| Compound | Space group | Case | Method | Remark | Axial ⁹¹Zr hyperfine coupling b (A∥ = a + 2b) [MHz] |
|---|---|---|---|---|---|
| monoclinic ZrO2 | P21/c | Pd on Zr's site, charge +1, spin 1/2, about C1 symmetry, nucleus: Zr with 7 O at 2.03 to 2.39 Å, 2.39 Å from the atom with the most spin | r²SCAN on HSE06 geometries | hardly checked against measurements for such a metal; a lower, rearranged state exists; the isotropic part lacks core polarization; in a test radical the isotropic part was over 25% off the all-electron value | 0.45 |
| cubic yttrium oxide | Ia-3, No. 206 | zirconium substitutional on yttrium, charge 0, spin 1/2, on the Y site with 6 O at a mean 2.28 Å, about C3 symmetry, nucleus: Zr with 6 O at 2.17 to 2.25 Å, part of the defect and with the most spin | DD-PBE0 on HSE06 geometries | hardly checked against measurements for such a metal; the orbital term is left out, and may be large; the isotropic part lacks core polarization | -10.1 |
| zircon (ZrSiO4) | - | fluorine substitutional on oxygen, charge 0, spin 1/2, about Cs symmetry, nucleus: Zr with 8 O at 2.12 to 2.31 Å, 3.63 Å from the atom with the most spin | DD-PBE0 on HSE06 geometries | hardly checked against measurements for such a metal; this charge is never the stable one; the orbital term is left out, and may be large; the isotropic part lacks core polarization | -0.72 |
| HZO (HfZrO4) | Pc, No. 7 | manganese substitutional on hafnium, polar orthorhombic phase, Hf and Zr in alternate (001) planes, charge +1, spin 2, about C1 symmetry, nucleus: Zr with 7 O at 2.02 to 2.33 Å, 3.28 Å from the atom with the most spin | DFT-HSE06 | hardly checked against measurements for such a metal; a state with opposed spins is lower; the ground state is unsure; the isotropic part lacks core polarization | -0.42 |
| bixbyite indium oxide | - | magnesium-zirconium pair (Mg_In–Zr_In), charge +1, spin 1/2, on the In site with 6 O at a mean 2.18 Å and the In site with 6 O at a mean 2.19 Å, about C1 symmetry, nucleus: Zr with 6 O at 2.05 to 2.20 Å, part of the defect, 4.98 Å from the atom with the most spin | DFT-HSE06 | the isotropic part lacks core polarization | -0.10 |
| zinc-blende GaAs | F-43m | Zr on Ga's site, charge 0, spin 1/2, about D2 symmetry, nucleus: Zr with 4 As at 2.61 Å, part of the defect and with the most spin | DFT-HSE06 | hardly checked against measurements for such a metal; the orbital term is left out, and may be large; the isotropic part lacks core polarization | 16.6 |